BaBrI [F-43m] (at 2 GPa) was studied in GGA-PBEsol, where its minimum optical phonon frequency ω_min at the Γ point (imaginary modes negative) equals 94.22 cm^-1.

Within r²SCAN, WCS [C2/m] (at 2.5 GPa) is found to have an average volume per atom of 12 A^3/atom.